Computed values

Within vdW-DF-cx, Cs3RbAu2P2 [Pm] is found to have a hole effective mass (harmonic mean over directions) of 0.940 m₀.
Within AM05, NiTaO4 [F222] (on the lattice of FeTaO4) is found to have a total magnetic moment per atom of 0.00 μ_B/atom.
Within DFT-PBEsol, rhombohedral GaRhSr2 [R3m] (remark: doubtful) is found to have a ⟨vF⟩ of 3.804 10⁵ m/s.
Within MACE-MPA-0 (machine-learned potential), LaCo3Pd2 [Cmmm] (-3% uniaxial strain along [010]) (remark: without LO-TO splitting) is found to have an ω_max(Γ) of 235 1/cm.
Within PET-MAD-S 1.6 (machine-learned potential), monoclinic InAgSe2O8 [C2/m] is found to have a GH of 17.15 GPa, a VRH Young's modulus of 43.74 GPa, a νH of 0.276, an isotropic aggregate VP of 3.393 km/s, a shear sound speed (polycrystalline) of 1.889 km/s and an elastic-constant Debye temperature TD of 255.9 K.
rhombohedral MgPO3 [R-3] was studied in hybrid DFT (HSE06), where its calculated minimum direct band gap equals 4.135 eV.
Within r2SCAN+D3(BJ), monoclinic MoVS4 [Pm] is found to have a V/N of 17.3 Å³/atom.
Within DFT (r2SCAN), monoclinic TlHg2LiTe2Se2 [C2] is found to have a hole effective mass (harmonic mean over directions) of 0.112 m₀.
Within EAM (force field), hcp Ag [P63/mmc] (+0.75% shear strain between [11-20] and [0001]) is found to have a minimum optical phonon frequency ω_min at the Γ point (imaginary modes negative) of 78.17 1/cm.
Within PET-OMat-S (machine-learned potential), tetragonal AlTe (aluminum monotelluride) [I4/mcm] is found to have a highest Γ-point phonon frequency of the simulation cell of 325.8 1/cm.
Within DFT-PBEsol, orthorhombic Ni3CoFe6 [Amm2] is found to have a ΔHf of 0.00 eV/atom.
Within DFT (r2SCAN), trigonal Mg5BaP4 [P-3m1] (uniaxial strain ε = +2.25% along [1-100]) is found to have a static k value of 20.1.
trigonal MgCa2Se3 [P-3m1] was studied in SCAN, where its V/N equals 24.1 Å³/atom.
HfSn3O8 [I-42m] was studied in r2SCAN+rVV10, where its calculated bandgap energy equals 2.53 eV.
orthorhombic Mn5Si [Cmmm] (at 2 gigapascals) was studied in PET-OMat-S (machine-learned potential), where its V/N equals 10.9 Å³/atom.
CaCd2ZnSe4 [R3m] was studied in hybrid DFT (HSE06), where its calculated bandgap energy equals 1.77 eV.